Computed values

orthorhombic Al3GaLa2Pd4 (space group C222), K substituting for La, 1 in 6 by r2SCAN (remark: doubtful: the cells may differ in a second way, such as a distortion that only some of them made, so their differences needn't come from the stated change) → DOS near EF (about ±0.4 eV) 0.594 states/eV per atom
Sc2Co3Si (space group P63/mmc), Ge substituting for Si, 1 in 6 by r2SCAN → DOS near EF (about ±0.4 eV) 0.950 states/eV per atom
V2WRh (space group P4/mmm) by PBEsol → DOS near EF (about ±0.4 eV) 1.056 states/eV per atom
orthorhombic Ag3Yb5 (space group Fmmm), neutral vacant Yb site (site 3 of 3), 32-atom cell by PBEsol (remark: doubtful: the average over energy may be far from the value at the Fermi level itself, and can even change the other way) → DOS near EF (about ±0.4 eV) 6.685 states/eV per atom
cubic GaNiSn (space group F-43m), neutral Sn interstitial, 24-atom cell by r2SCAN+rVV10 → DOS near EF (about ±0.4 eV) 0.320 states/eV per atom
tetragonal CaGaOY2 (space group P4/mmm) by HSE06 → DOS near EF (about ±0.4 eV) 0.358 states/eV per atom, shear modulus (VRH average) 58.03 GPa, E_Hill 139.8 GPa, C11 166.8 GPa, C12 44.96 GPa, C13 36.43 GPa
tetragonal AlGeSc (space group P4/nmm), neutral Sc interstitial, 24-atom cell by PBEsol → DOS near EF (about ±0.4 eV) 0.537 states/eV per atom
hexagonal As2BaHf (space group P6_3/mmc), neutral vacant Hf site, 32-atom cell by PBEsol → DOS near EF (about ±0.4 eV) 0.362 states/eV per atom